RPBE ΔSCF on r²SCAN+rVV10 geometries predicts that a surface W atom (bonded to 10 W, and to 2 C and Hf of the adsorbate; 0.1 Å above the adsorbate-free surface's top heavy atom) beside reacted HfCp2Me2 (split into C10H10Hf (on W) and 2 × CH3 (on W)) on clean (110) surface of tungsten (coverage 0.88 × 10¹⁴ cm⁻²) (remark: its lab check passed, but had no case like this; other products may be lower) has a binding energy of the W 4f7/2 photoemission line (zero at the Fermi level, calibrated using one measured line) of 31.31 eV and a W 4f7/2 core-level shift with respect to the substrate line of -0.08 eV.